First-principles data

ordered In₀.₆₂₅Sc₀.₃₇₅N in No. 16; DFT (LDA); orientationally averaged effective hole mass (harmonic average): 1.596 m₀
willemite-II Si₃N₄ in No. 220, +1% biaxial strain in the (001) plane; DFT (PBEsol) (remark: doubtful); orientationally averaged effective hole mass (harmonic average): 1.336 m₀